Compound & Space group & System & Theory & Remark & Result & measured \\
\hline
W$_{4}$NbTa$_{3}$ & P4/mmm & - & HSE06 & - & calculated energy band gap 0.00 eV & - \\
AlYSi & I4$_{1}$md & - & GGA-PBEsol & - & formation energy -0.66 eV/atom & - \\
GeSiO$_{4}$ & I$\bar{4}$ & - & r²SCAN & - & cell volume per atom 15.3 Å³ per atom & - \\
bromine monochloride & Cmcm & +1% (100) biaxial strain & r²SCAN+D3(BJ) & doubtful: it relaxed to a cell whose proportions differ from the given one's by over 8% & lowest zone-centre optic mode frequency (negative when imaginary) 14.76 cm^-1 & - \\
ZnPt$_{2}$Au & I$\bar{4}$m2 & -2% (001) biaxial strain & MACE-MPA-0 (machine-learned potential) & - & lowest zone-centre optic mode frequency (negative when imaginary) 66.91 cm^-1 & - \\
zinc selenide & P3m1 & lattice parameters set to ZnS values & HSE06 & - & calculated energy band gap 3.18 eV & unstrained ZnSe (cubic, F-43m): band gap = 2.8 eV \\
TaLa$_{2}$NaO$_{6}$ & P2$_{1}$/c & - & r²SCAN & - & average nearest-neighbor distance for oxygen atoms 1.993 Å & - \\
NbTi$_{2}$W$_{6}$Ta$_{3}$ & Immm & - & GGA-PBEsol & - & cell volume per atom 16.2 Å³ per atom & - \\